Computed values

According to HSE06 hybrid DFT, WSeTe [P6_3mc, no. 186] has a calculated band gap of 1.11 eV.